PET-MAD-S 1.6 (machine-learned potential) gives PtPdF8 (space group C2) (-0.5% uniaxial strain along [100]) a volume of 13 Å³/atom.
PBE0@PBE predicts that alpha-B (space group R-3m) (ε_[1-100] = -1.5%, uniaxial) has a calculated smallest direct gap of 2.837 eV. As measured, B (amorphous) has a smallest direct gap of 2.08 eV (298 K, onset of direct absorption, tentative assignment, 0.37 um film, optical absorption).
AM05 predicts that C14 HfAl2 (space group P63/mmc) (+3% biaxial strain in the (0001) plane) has a calculated band gap of 0.0 eV.
PET-OMAD-S (machine-learned potential) predicts that GaN8ScY6 (space group C2/m) (remark: without LO-TO splitting) has a top optical phonon of 588 cm-1.